Computed values

We ran DFT (r2SCAN) on the (001) facet of monoclinic WNiPt in C2/c (NSP calculation) and found that its WF is 5.22 eV.

When rhombohedral KSr3Pb3Cl13 in R3 is calculated with DFT (r2SCAN), the D_calc is 3.77 g/cm^3, the ΔE vs. competing phases is 32 meV/atom and the E_coh per atom is 3.69 eV/atom.

We ran DFT (r2SCAN) on triclinic CdSn3O7 in P-1 and found that its average volume per atom is 12.6 Å³ per atom.

When the (110) facet of tetragonal Y5GaS4 in I4/m is calculated with DFT (r2SCAN), the surface energy σ is 0.92 J/m2.

We ran r2SCAN+U on tetragonal CuBe5O6 in P4_2/mmc and found that its E_form is -2.66 eV/atom.

We ran DFT (r2SCAN) on monoclinic LaTaO4 in P2_1 and found that its G-modulus is 69 GPa and its Young modulus is 179 GPa.

When tetragonal CaPbN in P4/nmm is calculated with r2SCAN+rVV10, the average volume per atom is 21.0 Å³ per atom.

When tetragonal RaLa2SnOS in P4/nmm is calculated with r2SCAN+rVV10, the calculated band gap is 0.00 eV.

When monoclinic LaLuSi2B2O10 in Pc is calculated with hybrid DFT (HSE06), the average volume per atom is 10.9 Å³ per atom.

When monoclinic SbAsTe3 in C2/m is calculated with HSE06+D3, the E_form is -0.04 eV/atom.

We ran r2SCAN+rVV10 on tetragonal MgPt3 in I4/mmm and found that its D_calc is 16.81 g/cm^3, its ΔE vs. competing phases is 28 meV/atom, its E_coh per atom is 5.62 eV/atom and its DOS at E_F is 0.72 per eV per atom.

Experiment gives CuInTe2 (I-42d) a formation enthalpy of -107.1 kJ/mol. When orthorhombic CuInTe2 in Pmc2_1 is calculated with r2SCAN+rVV10, the E_form is -0.32 eV/atom.

We ran r2SCAN+rVV10 on orthorhombic Bi6CuZr6S19Cl5 in Pmn2_1 and found that its average volume per atom is 24.5 Å³ per atom.

We ran DFT (PBEsol) on the (001) facet of tetragonal TiV4RuAg2 in P4/nmm and found that its WF is 4.49 eV.

We ran r2SCAN+U+rVV10 on orthorhombic CoHPO3·H2O in Ama2 and found that its E_form is -1.46 eV/atom.

We ran DFT (r2SCAN) on Ta3BeB5 in Amm2 and found that its average volume per atom is 9.3 Å³ per atom.

We ran DFT (r2SCAN) on triclinic Na8Al6HSi6O26Br in P1 and found that its average volume per atom is 14.6 Å³ per atom.

When Li3Ga4AsTe6 in R3 is calculated with DFT (r2SCAN), the G-modulus is 18 GPa and the Young modulus is 47 GPa.

When TlSi24As8 in P-3m1 is calculated with DFT (r2SCAN), the incompressibility is 34 GPa.

When tetragonal Cu2ZnTiS4 in I-42m is calculated with hybrid DFT (HSE06), the calculated smallest direct gap is 1.89 eV and the D_calc is 3.98 g/cm^3.

We ran HSEsol on rhombohedral ordered Ba0.5Sr0.5CN2 in R-3m and found that its net magnetic moment μ is 0.00 μB/atom.

We ran DFT (r2SCAN) on rhombohedral Ca2Ge3O8 in R-3c and found that its net magnetic moment μ is 0.00 μB/atom.

We ran DFT (r2SCAN) on tetragonal CoRuAlSi in P4mm and found that its incompressibility is 231 GPa.

We ran r2SCAN+rVV10 on Pb2PtSn3O12 in P2/c and found that its D_calc is 8.79 g/cm^3 and its E_coh per atom is 4.56 eV/atom.

We ran DFT (r2SCAN) on the (010) surface of Sc2Zr2Ge3Se in Cmcm and found that its WF is 3.40 eV.

We ran DFT (r2SCAN) on rhombohedral SrSnF6 in R-3 and found that its average volume per atom is 19.9 Å³ per atom.

When orthorhombic TiTa2Si6 in Cmcm is calculated with r2SCAN+rVV10, the G-modulus is 93 GPa and the Young modulus is 233 GPa.

We ran HSEsol on orthorhombic SrCu16Be7SnSi7Te32 in Cmm2 and found that its calculated band gap is 0.75 eV.

When tetragonal Mn4Po3Se in I-42m is calculated with DFT (r2SCAN), the D_calc is 6.04 g/cm^3, the ΔE vs. competing phases is 11 meV/atom and the E_coh per atom is 3.20 eV/atom.

We ran r2SCAN+U ΔSCF, scaled to measurement on triclinic LiCaAlN2 in P-1 and found that its estimated lowest 4f→5d absorption energy of Ce³⁺ is 1.54 eV.

When hexagonal Cu3Ti4TaO12 in P6_3/mcm is calculated with hybrid DFT (HSE06), the calculated band gap is 2.40 eV.

When hexagonal AgAuSc2O4 in P-6m2 is calculated with DFT (r2SCAN), the G-modulus is 41 GPa and the Young modulus is 113 GPa.